First-principles data

PBEsol on HSE06 geometries run on monoclinic HfO2 (P21/c), interstitial N next to interstitial N, charge -1, spin 1/2, about Ci symmetry, nucleus: Hf with 7 O at 2.04 to 2.28 Å and 1 N at 2.43 Å, 2.43 Å from the atom with the most spin, mean of 2 alike (remark: hardly checked against measurements for such a metal; the orbital term is left out, and may be large; the isotropic part lacks core polarization) finished: isotropic ¹⁷⁷Hf hyperfine coupling a = 24.5 MHz, axial ¹⁷⁷Hf hyperfine coupling b (A∥ = a + 2b) = 2.94 MHz